Computed values

zinc blende GaN with Li on 12.5% of the cation sites and Si on 25% of the cation sites (stress-free, one quasi-random Ga30Si12Li6N48 cell) was studied in r²SCAN+rVV10, where its effective coordination number of N equals 3.6 and its mean bond length of N equals 1.871 Å.
zinc blende AlN with Mg on 6.25% of the cation sites and W on 2.08% of the cation sites (stress-free, one quasi-random Al44Mg3WN48 cell) was studied in r²SCAN+rVV10, where its effective coordination number of N equals 3.9 and its mean bond length of N equals 1.898 Å.
Within r²SCAN+rVV10, zinc blende AlN with Sr on 16.7% of the cation sites and Si on 16.7% of the cation sites (stress-free, one quasi-random Al32Sr8Si8N48 cell) is found to have an effective coordination number of N of 3.2 and a mean bond length of N of 1.874 Å.
Within r²SCAN+rVV10, rock salt-type GaN:Li,Ta (4.17% Li, 4.17% Ta, relative to all cations) (0 GPa, Ga44Li2Ta2N48 quasirandom supercell, single configuration) is found to have an effective coordination number of N of 5.9 and a mean bond length of N of 2.106 Å.
Within r²SCAN+rVV10, wurtzite GaN with 12.5% Zn and 12.5% Ge on the cation sublattice (0 GPa, Ga36Zn6Ge6N48 quasirandom supercell, single configuration) is found to have an effective coordination number of N of 3.9 and a mean bond length of N of 1.939 Å.
Within r²SCAN+rVV10, cubic zinc-blende AlN with 16.7% of the cations substituted by In and 16.7% by La (0 GPa, Al32In8La8N48 quasirandom supercell, single configuration) is found to have an effective coordination number of N of 3.3 and a mean bond length of N of 1.952 Å.
Within r²SCAN+rVV10, wurtzite GaN with 16.7% Be and 16.7% Ge on the cation sublattice (0 GPa, Ga32Be8Ge8N48 quasirandom supercell, single configuration) is found to have an effective coordination number of N of 3.9 and a mean bond length of N of 1.897 Å.
AlN:Li,Si (12.5 and 25 cat%, respectively), layered hexagonal structure with the layers fixed flat (0 GPa, Al30Si12Li6N48 quasirandom supercell, single configuration) was studied in r²SCAN+rVV10, where its effective coordination number of N equals 4.3 and its mean bond length of N equals 1.901 Å.
AlN:Be,Hf (8.33 and 8.33 cat%, respectively), layered hexagonal structure with the layers fixed flat (0 GPa, Al40Be4Hf4N48 quasirandom supercell, single configuration) was studied in r²SCAN+rVV10, where its effective coordination number of N equals 4.4 and its mean bond length of N equals 1.944 Å.